DFT results

Co_Cr in elpasolite CrNaK2F6 (substitution level 1/4) was studied in r²SCAN (remark: doubtful: the moment doesn't fit the electron count, so bands are partly filled on this k-mesh), where its computed maximum gap around the Fermi energy equals 2.373 eV and its computed E_gap (HOMO-LUMO) equals 0.000 eV.